Simulation summary

rhombohedral IGZO in #160, S atom occupying an O lattice site, ordered structure, O site coordinated by 1 Ga and 3 Zn, neutral charge state, defect concentration 1×10²⁰ cm⁻³ by r2SCAN + T-matrix and Boltzmann transport (remark: this method missed its lab check; the real, disordered material conducts heat much less well) -> phonon thermal conductivity parallel to the c-axis at T = 300 K 16.1 W/(m K)
wurtzite aluminium nitride, Ag atom occupying an Al lattice site, orientation-averaged, defect charge +1, spin moment 3 μB, concentration 1·10²⁰ cm⁻³, neglecting scattering by free electrons and holes by r2SCAN + T-matrix and Boltzmann transport (remark: this method missed its lab check on dopants that give free carriers; leaves out scattering by the defect's spin or reorientation) -> phonon thermal conductivity at 300 K with the defect's mass mismatch but unchanged force constants 148 W/(m K)